AlAuNb (space group P-6m2) by GGA-PBEsol => electrical resistivity at 300 K 50.5 μΩ cm
WVGe₂Si₂ (space group C2/m) by GGA-PBEsol => bulk modulus B_0 189 GPa
Ir₃W₂Nb (space group P4/mmm) by r²SCAN => length of lattice vector a 2.791 Å, c 11.71 Å, ρ 18.88 g/cm³, average nearest-neighbour interatomic distance 2.739 Å
Zr₄Pt₃HfN₂ (space group Fmmm) by HSE (remark: without LO-TO splitting) => highest Γ-point phonon frequency 776 1/cm